First-principles data

With DFT-r2SCAN, we obtain for an In atom (bonded to 6 O; 3.80 Å from the defect) at an O vacancy holding one H (charge +1; as H on metal; the missing O was bonded to 3 In; nearest metals In at 2.0 Å, In at 2.1 Å, In at 2.8 Å, In at 3.3 Å and In at 3.7 Å) in In-Zn-O in the amorphous phase (In:Zn at. ratio 2:1) (remark: not checked against measurements; a learned potential made the glass; without the cell's charged background, about 0.2 eV higher per unit of positive charge; with the core hole its sign may differ) an initial-state In 1s binding-energy shift (relative to its element's mean in the defect-free film) of 0.00 eV and an initial-state In 1s binding-energy shift (relative to the same atom without the defect) of 0.30 eV.
Calculations on the N–Y pair (neutral atoms, isolated) (lowest-energy state found, with respect to the isolated atoms) with scalar-relativistic MP2 (remark: not checked against measurements) yield an interaction energy (0.45 Å apart) of 793.1 eV, an interaction energy (0.5 Å apart) of 590.0 eV, an interaction energy (0.6 Å apart) of 343.8 eV, an interaction energy (0.7 Å apart) of 203.5 eV, an interaction energy (0.8 Å apart) of 118.4 eV and an interaction energy (0.9 Å apart) of 67.67 eV.
Calculations on oxygen vacancy in amorphous InGaZnO4 (cooling rate 270 K/ps) (168-atom model no. 2, EF = E_CBM, chemical potential from ½O2) with HSE06 (relaxed in HSE06) (remark: a learned potential made the glass; not checked against measurements) yield a formation energy at the most stable site (charge 0) of 2.37 eV.
With ωB97X-D3(BJ), we obtain for the entrance-channel complex of the gas-phase MoBr4 + SiH4 → Mo(SiH3)Br3 + HBr silylation (total spin 1) a H-Br distance (bond that the reaction forms) of 2.70 Å and a H-Br Mayer bond order (bond that the reaction forms) of 0.00.
With CCSD(T)//ωB97X-D3(BJ), we obtain for the gas-phase dissociation GaMe2(OSiH3) → GaMe2 + SiH3O (remark: not checked against measurements) a bond dissociation energy at 0 K of 5.08 eV.
With DFT-PBEsol, we obtain for the noncentrosymmetric orthorhombic Pca2₁ polymorph of ZrO2 (coherently strained (001) film, 0% biaxial, single ferroelectric domain, 1-axis long, 3-axis parallel to the fluorite-referenced polarization) (remark: not checked against measurements) a piezoelectric constant d33,f of a clamped film (along its normal) of -4.30 pm/V.
With r²SCAN-D4//PBE0-D3(BJ), we obtain for the gas-phase reaction GaCl2(NMe2) → GaHCl2 + MeN=CH2 (remark: not checked against measurements) a reaction enthalpy at 298 K of 133.6 kJ/mol.
Calculations on HfCl4 adsorbed on bare TiC(100) (1.21 nm² cell) with RPBE//r²SCAN+rVV10 (remark: not checked against measurements) yield a molecular adsorption energy (negative if bound) of -0.77 eV.
With transition-state theory on HSE06-D3(BJ)//r²SCAN+rVV10, we obtain for the reaction O-H* + Hf(MeCp)2Me2 → O-Hf(MeCp)Me2* + MeCpH (Hf(MeCp)2Me2 = dimethylbis(methylcyclopentadienyl)hafnium) on beta-Si3N4 (0001) with 6.0 OH and 6.0 NH groups per nm² (supercell area 1.50 nm², p_gas = 10 Pa) (remark: r2SCAN+rVV10 missed its lab check on sticking probabilities; a lower path may exist; the slab has a lower form; with estimated vibrations) a log10 of the net rate per site in s⁻¹, ignoring competing reactions (150 °C) of -13.3, a log10 of the net rate per site in s⁻¹, ignoring competing reactions (250 °C) of -11.1, a log10 of the net rate per site in s⁻¹, ignoring competing reactions (350 °C) of -9.6 and a log10 of the net rate per site in s⁻¹, ignoring competing reactions (450 °C) of -8.5.
Calculations on a full inhibitor layer of methanethiol (bound by MeSH → CH3S* + ½ H2) on clean Mo(110) (surface cell area 1.54 nm², 7.8 molecules nm⁻²) with rev-vdW-DF2//r²SCAN+rVV10 (remark: r2SCAN+rVV10 missed its lab check on layers' densities and losses; its electronic state is in doubt) yield a mean reaction energy per molecule of -2.07 eV and a reaction energy of putting back the most weakly held molecule of -1.38 eV.
With DFT-PBEsol, we obtain for the band of the Si-O stretch of OH bonded to Si (mixed with the bend of OH bonded to Si; motion of the slab's own bonds; the lower in wavenumber of 2 such; one mode per cell) at the reacting site after the step Hf-O-H* + ZrCl4 → Hf-O-ZrCl3* + HCl (earlier: HfCl4 binds at O-H and loses Cl as HCl, then H2O replaces the grafted group's Cl with OH, releasing HCl (three times)) on α-cristobalite SiO2(101) with 4.9 single silanols per nm² (1.6 nm² cell) (remark: the product may have lower forms) a mean length of the stretching bonds of 1.632 Å.
With DD-PBE0 on HSE06 geometries, we obtain for Ti on Hf's site in HfZrO4 (Pc) (polar orthorhombic phase, Hf and Zr in alternate (001) planes, charge +1, spin 1/2, about C1 symmetry, nucleus: Zr with 7 O at 2.03 to 2.29 Å, 2.29 Å from the atom with the most spin) (remark: hardly checked against measurements for such a metal; a lower, rearranged state exists; the isotropic part is numerically unsure by about 3 MHz; the isotropic part lacks core polarization) an isotropic ⁹¹Zr hyperfine coupling a of 3.75 MHz.
Calculations on an O atom (bonded to 2 In and 1 Ga; 3.76 Å from the defect) at an O vacancy (charge 0; the missing O was bonded to 1 In, 1 Ga and 1 Zn; nearest metals Ga at 1.5 Å, In at 1.7 Å, Zn at 2.3 Å, In at 3.2 Å and Zn at 3.4 Å) in non-crystalline In–Ga–Zn oxide with [In]:[Ga]:[Zn] = 4:2:3 with HSE06 on r²SCAN geometries (remark: such values missed their lab check; a learned potential made the glass) yield a quadrupole coupling C_Q of ¹⁷O of 4.48 MHz.
Calculations on the reaction NiCp2* → Ni(Cp)* + (Cp)* on Ni-terminated δ-Ni2Si(100) (axes b < a < c) with rev-vdW-DF2 (remark: this method puts whole depositions too far uphill) yield a reaction energy (each species adsorbed separately) of -2.47 eV.
With scalar-relativistic ωB97M-V, we obtain for the Ar–Y pair (neutral atoms, isolated) (lowest electronic state found, head-on collision, vs. center-of-mass energy) (remark: not checked against measurements) a distance of closest approach (at 1000 eV) of 0.546 Å and a distance of closest approach (at 3000 eV) of 0.3734 Å.
With harmonic transition-state theory on r²SCAN+rVV10//rev-vdW-DF2, we obtain for the reaction PtCl* → Pt* + Cl* on Si-terminated PtSi(011) (axes b < a < c) (remark: the same calculation in rev-vdW-DF2 missed its lab check on barriers; an earlier saddle may be higher) a log10 of the forward rate constant in s⁻¹ (200 °C) of 7.1, a log10 of the forward rate constant in s⁻¹ (300 °C) of 7.9, a log10 of the forward rate constant in s⁻¹ (400 °C) of 8.5 and a log10 of the backward rate constant in s⁻¹ (300 °C, per site at unit coverages) of 4.9.